{"formula": "Sr2Ag6Al3 intermetallic", "sg": "R-3c, No. 167", "xc": "r²SCAN", "Im ε_inter at ħω = 0.5 eV": 58, "Im ε_inter at ħω = 0.75 eV": 55, "Im ε_inter at ħω = 1 eV": 56, "Im ε_inter at ħω = 1.25 eV": 42, "Im ε_inter at ħω = 1.5 eV": 27, "Im ε_inter at ħω = 2 eV": 17}
{"formula": "palladium platinum germanide (PdPt2Ge4)", "sg": "C2/m, No. 12", "xc": "r²SCAN", "reflectance at 450 nm [%]": 50, "reflectance at 550 nm [%]": 58, "reflectance at 633 nm [%]": 59, "reflectance at 650 nm [%]": 59}
{"formula": "Ca6AsP2Br3", "sg": "C2/m, No. 12", "xc": "r²SCAN+rVV10", "effective mass of holes in the b direction [m0]": 1.7, "hole eff. mass (a direction) [m0]": 1.7, "hole effective mass m_h* normal to the (001) plane [m0]": 3.2}
{"formula": "sodium titanium fluoride (Na2TiF5)", "sg": "P21/c, No. 14", "xc": "r²SCAN+U", "μ_0M [T]": 0.11}
{"formula": "C6H4BrHgNO2", "sg": "C2/c, No. 15", "xc": "r²SCAN+rVV10", "m_e*[010] [m0]": 1.0, "electron effective mass along the a axis [m0]": 1.0, "electron effective mass perpendicular to the ab plane [m0]": 1.6}
{"formula": "lanthanum copper aluminum germanide (La2Cu4AlGe3)", "sg": "P-4m2, No. 115", "xc": "r²SCAN", "ΔH_f [eV/atom]": -0.6}
{"formula": "YGaSn2 intermetallic", "sg": "P4/mmm, No. 123", "xc": "r²SCAN", "PDOS(E_F) of yttrium 4d orbitals per eV per atom of Y": 0.37, "PDOS(E_F) of gallium 4s orbitals per eV per atom of Ga": 0.055, "PDOS(E_F) of gallium 4p orbitals per eV per atom of Ga": 0.20, "PDOS(E_F) of tin 5s orbitals per eV per atom of Sn": 0.066, "PDOS(E_F) of tin 5p orbitals per eV per atom of Sn": 0.29}
{"formula": "titanium lead oxide (Ti6Pb2O)", "sg": "P-3m1, No. 164", "xc": "r²SCAN", "bandgap calculated with spin–orbit coupling (SOC) [eV]": 0.00}
{"formula": "K3CaIrO6", "sg": "R-3c", "case": "193Ir Mössbauer spectrum", "xc": "r²SCAN", "chemical isomer shift of Ir relative to iridium metal [mm/s]": 1.67}
{"formula": "C4H8N4", "sg": "P21/c, No. 14", "xc": "r²SCAN+rVV10", "energy separation ΔE to the next valence band [eV]": 0.00}
{"formula": "Rb2Sn4O7", "sg": "P-1", "xc": "r²SCAN", "Bader partial charge averaged over Rb sites [e]": 0.85, "Bader partial charge averaged over Sn sites [e]": 1.91, "Bader partial charge averaged over O sites [e]": -1.33}
{"formula": "NbVPd6 intermetallic", "sg": "P4/mmm, No. 123", "xc": "r²SCAN", "log-log slope of magnetic moment versus volume": 0.63, "bulk modulus under hydrostatic loading [GPa]": 191}